Calculated properties

Crystal, Symmetry, System, Method, Total magnetic moment per atom [μB per atom]
Ag6Au2Mn, C2/m, "(100) surface plane, 11.7-Å-thick slab", r2SCAN+rVV10, 0.5